Simulation summary

cubic NiP2 (#205) by r2SCAN + SOC (remark: The undoped crystal's own electrons and holes change the coefficient by 10 μV/K or more up to 10²⁰ per cm³ at 300 K, up to 10²⁰ at 600 K and up to 10²¹ at 900 K, and the second set's often at heavier doping and lower temperature too. Those values hang on the overlap, and on giving electrons and holes the same relaxation time. r2SCAN can close a real gap. HSE06 gives these bands no gap) → σ/τ (undoped, 300 K) 12 ×10¹⁸ per Ω m s, σ/τ (undoped, 600 K) 23 ×10¹⁸ per Ω m s, σ/τ (undoped, 900 K) 37 ×10¹⁸ per Ω m s